DFT results

HSE06 hybrid DFT run on SrCaCdAsP in Cmc21 finished: density = 4.449 g/cm³, mean distance to the nearest neighbour = 2.817 Å, lattice constant a = 4.334 Å, lattice constant b = 17.14 Å, lattice constant c = 6.954 Å, mean distance from P to its 8 nearest neighbours = 2.983 Å